First-principles data

cubic Ni₇Zn (No. 225), neutral Ni vacancy (V_Ni) (next to 10 Ni and 2 Zn), 32-atom supercell, Ni-rich conditions
functional: PBEsol
formation energy: 1.60 eV

tetragonal Rb₂MgCl₂Br₂ (No. 139), (100) facet, d_slab = 5.0 Å
functional: r²SCAN
calculated band gap: 4.88 eV

C11b Cr₂Al, vanadium atom occupying a Cr lattice site, 1 out of 18
functional: optB88-vdW
density of states within about 0.4 eV of the Fermi level: 0.791 states/eV per atom

SrLaRh2N2 (P-4m2), neutral Sr vacancy, 24-atom cell, from the pure elements
functional: PET-OMat-S (machine-learned potential)
formation energy: 3.52 eV

MgCrFe2B4 (Pmmm), N substituting for B (3-fold site), 1 in 16
functional: MS1
remark: doubtful: it includes the strain energy of another functional's geometry
substitution energy: 3.73 eV

orthorhombic Ge₂STe (No. 26)
functional: SG4
remark: doubtful: the result may have an error that comes from the set-up or the analysis
electron effective mass: 0.43 electron masses

Sc6PTe3Se2 (C2/m), neutral Te vacancy (site 1 of 2), 36-atom cell, from the pure elements
functional: SOGGA
remark: doubtful: it includes the strain energy of another functional's geometry
formation energy: 3.54 eV

rhombohedral TiSn₃S₈ (No. 166), P atom occupying a S lattice site (P_S) (next to 2 Sn and 1 Ti), 1 out of 16
functional: r²SCAN
lattice constant a: 7.409 Å
lattice constant c: 17.66 Å
mean distance from the doped site to its 3 nearest neighbours: 2.586 Å
change in volume per atom: 1.674 %

hexagonal PdSn (No. 194), (101̄0) facet, d_slab = 3.5 Å
functional: HSE06
remark: doubtful: it includes the strain energy of another functional's geometry
surface energy: 0.94 J/m²

Cd3HgZn4S8 (Pm), Al substituting for Cd (site 3 of 3), 1 in 6
functional: r2SCAN+D3(BJ)+SOC
calculated widest gap near the Fermi level: 1.641 eV
calculated gap between filled and empty levels: 0.000 eV

cubic Nb₄Ru₈Li₃In (No. 221)
functional: r²SCAN
density of states within about 0.4 eV of the Fermi level: 0.781 states/eV per atom
energy of mixing from NbRu2Li and NbRu2In in the Fm-3m structure: 31.17 meV/atom

orthorhombic Mg₂Zn₃S₄Se (No. 44), (100) facet, d_slab = 7.8 Å
functional: HISS
electron affinity: 3.04 eV